Task: estimate the HISS result for Nb₅Si₃ in P6₃/mcm, #193.
Answer: DOS within ~0.4 eV of E_F 0.460 states/eV per atom

Q: What does r2SCAN give for Ti3V2C5 in C2/m?
A: The DOS within ~0.4 eV of E_F is 0.332 states/eV per atom, the shear modulus (VRH average) is 211.8 GPa, the isotropic Young's modulus in the Voigt–Reuss–Hill (VRH) scheme is 509.5 GPa, the polycrystalline Poisson's ratio ν (Hill average) is 0.203, the v_L (polycrystal) is 10.37 km s⁻¹ and the transverse sound velocity v_t of the polycrystalline aggregate is 6.329 km s⁻¹.